Simulation summary

| formula | system | method | remark | C_Q(¹⁷O) [MHz] |
|---|---|---|---|---|
| amorphous form of InGaZnO4 | O atom (bonded to 1 In and 2 Ga; 2.93 Å from the defect) at an O vacancy holding one H (charge -1; as H on metal; the missing O was bonded to 1 In and 3 Zn; nearest metals Zn at 1.7 Å, Zn at 1.9 Å, Zn at 2.6 Å, In at 3.1 Å and Ga at 3.3 Å) | HSE06 on r2SCAN geometries | such values missed their lab check; a learned potential made the glass; metals trap two of the electrons, and in HSE06 such forms are almost never as stable as charge +1 | 5.92 |